{"formula": "rhombohedral FrRbBr₂", "sg": "R3̄m", "xc": "r²SCAN+rVV10", "nearest neighbours (Rb–Br) [Å]": 3.45, "nearest neighbours (Fr–Br) [Å]": 3.66}
{"formula": "orthorhombic Ca₃Au₂Bi₃", "sg": "Cmcm", "xc": "r²SCAN+rVV10", "calculated band gap [eV]": 0.00}
{"formula": "monoclinic AgZnGaTe₃", "sg": "Cm", "xc": "r²SCAN+rVV10 shifted to the HSE06 gap", "refractive index at long wavelengths": 2.97, "electronic permittivity": 8.79, "refractive index at 589 nm": 3.33, "birefringence at long wavelengths": 0.045, "birefringence at 589 nm": 0.510, "onset of direct absorption at 1 per μm [eV]": 1.20}
{"formula": "Y4PdTe", "sg": "Pnma", "xc": "DFT (r2SCAN)", "site moments (Pd) [μB]": 0.08}
{"formula": "tetragonal Y₂MnAuC", "sg": "P4/mmm", "xc": "r²SCAN with spin–orbit coupling", "magnetic anisotropy constant [MJ/m³]": -2.77, "magnetic anisotropy energy [meV per magnetic atom]": -1.7}
{"formula": "tetragonal Zr₂AuGa", "sg": "P4/mmm", "xc": "DFT (r2SCAN)", "states at the Fermi level per eV per atom of its element (Zr 4d)": 1.33, "states at the Fermi level per eV per atom of its element (Au 5d)": 0.12, "states at the Fermi level per eV per atom of its element (Ga 4s)": 0.026, "states at the Fermi level per eV per atom of its element (Ga 4p)": 0.18}
{"formula": "Sc2Pt4GaSi", "sg": "Amm2", "xc": "DFT (r2SCAN)", "unscreened plasma energy of free electrons [eV]": 3.65, "least unscreened plasma energy over polarisations [eV]": 2.53, "lowest plasmon [eV]": 13.85, "sunlight absorbed by an opaque piece [%]": 50, "daylight through a 10 nm film [%]": 23, "width of hyperbolic range [eV]": 0.00}
{"formula": "K3Ge2Nb3O13", "sg": "P-62m", "xc": "DFT (r2SCAN)", "electrons per atom (filled shells, K 3p)": 6.0, "band centre from the valence band top (filled shells, K 3p) [eV]": -11.59, "electrons per atom (filled shells, Ge 4s)": 0.5, "band centre from the valence band top (filled shells, Ge 4s) [eV]": -7.61, "electrons per atom (filled shells, Ge 4p)": 1.0, "band centre from the valence band top (filled shells, Ge 4p) [eV]": -4.31}